DFT results

GaAlAsBi (I212121) was studied in HSE06 hybrid DFT, where its calculated smallest direct gap equals 0.546 eV.
GeSi11 (P-4m2) (+3.6% biaxial strain in the (001) plane, other dimensions held) was studied in revPBE, where its calculated smallest direct gap equals 0.490 eV.